First-principles data

Q: What does hybrid DFT (HSE06) give for a La substitutional on Hf paired with a vacancy on the O sublattice in monoclinic HfO2 (on the O site with 3 Hf neighbours at a mean 2.08 Å, net spin 0 μB at charge -1 and 1 μB at charge -2) (remark: the host also self-traps holes; such values missed their lab check)?
A: The emission FWHM at 0 K for hole capture in charge state -2 is 0.48 eV.